{"formula": "BaGeTeO6(11-22) slab", "sg": "P312, No. 149", "xc": "r2SCAN", "Ead (intact H2, r2SCAN) [eV]": -0.08}
{"formula": "hexagonal Bi2Ge2Te5", "xc": "r²SCAN+D4", "calculated electronic band gap [eV]": 0.80}